LaRu<sub>2</sub>Si<sub>2</sub>N in I4/mmm, +3% uniaxial strain along [110] / PBEsol / lowest zone-center optical phonon frequency (negative if imaginary) 31.22 cm⁻¹